Compound, Symmetry, System, Method, Computed smallest direct gap [eV]
MgAuCl₃, R3̄, in the MgAgCl₃ lattice, r2SCAN, 2.719
CFN, Imm2, -, B1WC, 7.847